DFT results

When the (100) surface of SrPdGe2Si (I4mm) (ending in SrPdGe2Si over SrPdGe2Si) is calculated with r2SCAN, the tensile surface stress averaged over directions is 1.2 N/m.

We ran r²SCAN+rVV10 on the vacancy-ordered double perovskite rubidium hexaiodoplatinate (110) surface (top layer 2 I, then Rb₂PtI₂) and found that its tensile surface stress averaged over directions is 0.0 N/m.

When S at the O position (S(O)) in moganite (silica) (Wyckoff site 8f, x = 0.11, y = 0.16, z = 0.93) is calculated with r²SCAN with HSE06 band edges (remark: further charges may be stable), the unpaired electrons (charge +1) is 1 and the unpaired electrons (charge 0) is 0.00.

When Sr at the Cs position (Sr(Cs)) in CsNaTe (P4/nmm) (at the chemical potential limit most favorable to the defect) is calculated with r²SCAN+rVV10 with HSE06 band edges, the formation energy with Fermi level at valence band top (charge +1) is -1.38 eV and the formation energy with Fermi level at valence band top (charge 0) is 1.46 eV.

When Si on As's site next to a vacancy of As in cubic BAs (F-43m) is calculated with r2SCAN (remark: Si_As–v_As(-1) can rearrange into a lower defect; Si_As–v_As(-2) can rearrange into a lower defect), the transition level above valence band (-1/-2) is 1.34 eV.

When the Ca₄BiNTe (101) surface (Cmcm) (top layer Ca₄BiNTe, then Ca₄BiNTe) is calculated with r²SCAN+rVV10, the calculated gap at face is 0.78 eV.

When Li at an interstitial site (Liᵢ) in SiC (silicon carbide) (P6₃mc) (at the chemical potential limit most favorable to the defect) is calculated with r²SCAN with HSE06 band edges, the formation energy with Fermi level in mid gap is 1.30 eV.

We ran r²SCAN+rVV10 on the rocksalt lanthanum phosphide (111) surface (top layer half a layer of P, then La) and found that its outer atoms move out from slab middle (P) is -0.40 Å.

We ran r²SCAN+rVV10 with HSE06 band edges on a missing O atom (Va(O)) in V₂O₅ (vanadium pentoxide) (Pnma) (Wyckoff site 4c, atomic coordinates 0.29, 0.25, 0.88) (remark: further charges may be stable) and found that its unpaired electrons (charge +2) is 0.00 and its unpaired electrons (charge +1) is 1.

We ran r2SCAN on the dilute limit of Mn doping in epsilon-hafnium dihydride (remark: it replaces Hf) and found that its heat of solution at saturation is 1.18 eV, its change of volume is -3.3 Å³ per solute atom and its solute moment is 3.4 μB.

When the cubic double perovskite Sr₂GaSbO₆ (111) surface (top layer half a layer of Ga, then SrO₃) is calculated with r2SCAN, the outer atoms move out from slab middle (Ga) is -0.60 Å.

When the dilute limit of Al doping in ZrTe (zirconium monotelluride) (P6̄m2) is calculated with r2SCAN (remark: it replaces Te), the heat of solution at saturation is 1.82 eV and the change of volume is -2.4 Å³ per solute atom.

When the (101) surface of Rb2AgCl3 (Pnma) (ending in Ag over 2 Cl) is calculated with r²SCAN+rVV10, the surface energy is 0.3 J/m².

When the YTa₃N₆ (101̄) surface (P2₁/m) (top layer N, then Ta) is calculated with r2SCAN, the outer atoms move out from slab middle (N) is -0.27 Å.

We ran r²SCAN with HSE06 band edges on H at an interstitial site (Hᵢ) in double perovskite Ba₂YSbO₆ (at the chemical potential limit most favorable to the defect) and found that its formation energy with Fermi level at valence band top (charge +1) is -1.29 eV, its formation energy with Fermi level at valence band top (charge 0) is 3.59 eV and its formation energy with Fermi level at valence band top (charge -1) is 6.77 eV.

When Ba₂Ni₃ (P3̄m1) is calculated with r²SCAN+rVV10, the layer thickness between outermost nuclei is 4.82 Å, the layer strain when freed is 0.3 %, the layer spacing in the crystal is 9.15 Å and the shortest contact between layers is 4.87 Å.

We ran PBE0 on In on Hf's site in HfO2 (Pca21) and found that its metastable transition level above valence band (-1/-2) is 6.44 eV.

When Al at the Zn position (Al(Zn)) in ordered Hg₀.₇₅Zn₀.₂₅S (P4̄3m) (at the chemical potential limit most favorable to the defect) is calculated with r²SCAN+rVV10 with HSE06 band edges, the formation energy with Fermi level in mid gap is -0.51 eV.

We ran r²SCAN+U on the inverse spinel nickel gallate (110) surface (P4₁22) (top layer half a layer of Ga, then NiGaO₄, Ga, NiGaO₄, Ga, NiGaO₄ and Ga) and found that its moment within spheres of topmost atoms (Ni) is 1.62 μB.

We ran r2SCAN on the YRu₄B₄ (001) surface (I4₁/acd) (top layer 2 B, then 2 Ru) and found that its outer atoms move out from slab middle (B) is -0.10 Å.

When the Ca₃ZnO₄ (111) surface (P4/mmm) (top layer CaO, then ZnO, from the bulk band edges) is calculated with r2SCAN, the ionization potential is 4.2 eV.

We ran r²SCAN+rVV10 on Ni₃IrTe₈ (C2/m) and found that its layer spacing in the crystal is 5.31 Å and its shortest contact between layers is 3.45 Å.

We ran r²SCAN+rVV10 with HSE06 band edges on S at the Cl position (S(Cl)) in CsAgCl₂ (Cmcm) (Wyckoff site 4c, atomic coordinates 0, 0.72, 0.25) (remark: further charges may be stable) and found that its unpaired electrons (charge 0) is 1 and its unpaired electrons (charge -1) is 0.00.

When the (010) surface of Hf3TiN2 (Amm2) (ending in Hf over HfTiN2) is calculated with r2SCAN, the outer atoms move out from slab middle (Hf) is -0.17 Å.

When the Zr self-interstitial (Zrᵢ) in K₂Zr(BO₃)₂ (R3̄m) (at the chemical potential limit most favorable to the defect) is calculated with r²SCAN with HSE06 band edges (remark: further charges may be stable), the formation energy with Fermi level at valence band top (charge +4) is -4.17 eV, the formation energy with Fermi level at valence band top (charge +3) is -2.51 eV, the formation energy with Fermi level at valence band top (charge +2) is 0.07 eV, the formation energy with Fermi level at valence band top (charge +1) is 3.51 eV and the formation energy with Fermi level at valence band top (charge 0) is 8.29 eV.

We ran r2SCAN on a random substitutional alloy of MnₓIn₁₋ₓPd₃ (x = 0.75) (I4/mmm) and found that its volume is 15 Å³ per atom.

When Al at the Ge position (Al(Ge)) in Cu₂CdGeSe₃S (Cm) is calculated with r²SCAN with HSE06 band edges, the transition level above valence band (0/-1) is 0.04 eV and the transition level below conduction band (0/-1) is 0.98 eV.

When Ba2InNbO6 (Fm-3m) is calculated with r2SCAN, the volume is 14 Å³ per atom.

When Zr at the Y position (Zr(Y)) in Y₂(CN₂)₃ (yttrium carbodiimide) (C2/m) is calculated with r²SCAN with HSE06 band edges (remark: further charges may be stable), the zero phonon line (hole capture at charge 0) is 2.59 eV, the relaxation energy (hole capture at charge 0) is 0.37 eV, the mean phonon energy (hole capture at charge 0) is 106 meV, the lower bound on the Huang Rhys factor (hole capture at charge 0) is 3.5, the classical barrier to nonradiative capture (hole capture at charge 0) is 3.29 eV and the emission peak if radiative (hole capture at charge 0) is 2.22 eV.

We ran r2SCAN on La₂MgNiO₆ (R3̄) and found that its energy above hull is 0.0 meV/atom, its cohesive energy is 5.95 eV/atom and its density is 6.66 g/cm³.

We ran r²SCAN+U on the tetragonal strontium nickel molybdate (101) surface (top layer half a layer of Ni, then O) and found that its moment within spheres of topmost atoms (Ni) is 1.51 μB.

We ran r²SCAN+rVV10 with HSE06 band edges on a missing Te atom (v(Te)) in In₂Te₃ (indium(III) telluride) (I4₁md) (on the 8b lattice site at 0, 0.24, 0.23) and found that its zero phonon line (hole capture at charge -1) is 1.24 eV, its relaxation energy (hole capture at charge -1) is 0.56 eV, its mean phonon energy (hole capture at charge -1) is 9 meV, its lower bound on the Huang Rhys factor (hole capture at charge -1) is 63.2, its classical barrier to nonradiative capture (hole capture at charge -1) is 0.20 eV and its emission peak if radiative (hole capture at charge -1) is 0.68 eV.